Calculated properties

DD-PBE0 on HSE06 geometries gives a lithium-on-gallium substitution next to a fluorine-on-nitrogen substitution in GaN (charge +1, spin 1/2, about Cs symmetry, nucleus: Ga with 4 N at 1.94 to 1.95 Å, 4.39 Å from the atom with the most spin, mean of 2 alike) (remark: the isotropic part lacks core polarization) a Fermi contact term for ⁶⁹Ga of -8.78 MHz and an anisotropic part (A∥ − a_iso)/2 of the ⁶⁹Ga hyperfine interaction of 0.99 MHz.
HSE06 gives a silicon-on-gallium substitution next to a beryllium-on-gallium substitution in monoclinic Ga2O3 (charge +1, spin 1/2, on the Ga site with 4 O at a mean 1.84 Å and the Ga site with 4 O at a mean 1.84 Å, about Cs symmetry, nucleus: Ga with 4 O at 1.83 to 1.89 Å, 4.37 Å from the atom with the most spin) (remark: the isotropic part lacks core polarization) a Fermi contact term for ⁶⁹Ga of -2.81 MHz and an anisotropic part (A∥ − a_iso)/2 of the ⁶⁹Ga hyperfine interaction of 0.20 MHz.